Q: What does PBEsol give for LiCd₂InTe₂Se₂ [Fmm2]?
A: The mean electron effective mass is 0.12 electron masses.